Computed values

| formula | system | theory | remark | isotropic ¹¹⁹Sn hyperfine coupling constant A_iso [MHz] | anisotropic ¹¹⁹Sn hyperfine coupling constant b (A∥ = a + 2b) [MHz] |
|---|---|---|---|---|---|
| rutile tin dioxide | Al dopant on a Sn site neighboring a Nb dopant on a Sn site, charge +1, spin 1/2, about Cs symmetry, nucleus: Sn with 6 O at 2.03 to 2.25 Å, 2.25 Å from the atom with the most spin | DD-PBE0 on HSE06 geometries | the isotropic part lacks core polarization | 82.0 | 5.55 |